Computed values

compound; space group; case; functional; remark; result
KAgAu2Se2; C2/m, monoclinic; -; PET-OMat-S (machine-learned potential); -; formation energy -0.46 eV per atom
NbSiAs; P4/nmm, tetragonal; -3% (110) biaxial strain; SG4; -; "average DOS within approximately ±0.2 eV of the Fermi level 0.186 states/eV per atom; E_strain 42.23 meV/atom; average in-plane normal stress (+ tensile, − compressive) -14.98 GPa"
SnSe2 (tin diselenide); R-3m, rhombohedral; under 4.5 GPa; vdW-DF3-opt1; without LO-TO splitting; highest optical phonon frequency at Γ 244 cm^-1
NiIr7; Fm-3m, cubic; -; DFT (r2SCAN); without LO-TO splitting; highest optical phonon frequency at Γ 215 cm^-1
Co2Ir2Ni; Cm, monoclinic; -; DFT (PBEsol); -; magnetization M 0.50 Bohr magnetons per atom
SrAgPdSi2; I-4m2; -; DFT (r2SCAN); -; "phonon contribution to the basal-plane electrical resistivity at 300 K 20.54 uOhm cm; c-axis electron-phonon resistivity at 300 K 10.97 uOhm cm; λ_e-ph 0.391; electron mean free path at 300 K 8.464 nm"
MoZrTa2Si2; Fmm2, orthorhombic; -; DFT (PBEsol); -; intrinsic resistivity at 300 K 46.1 uOhm cm
SiAsS; P-1, triclinic; ε_[100] = +2.4%, uniaxial; PET-MAD-S 1.6+D3(BJ) (machine-learned potential); without LO-TO splitting; highest optical phonon frequency at Γ 524 cm^-1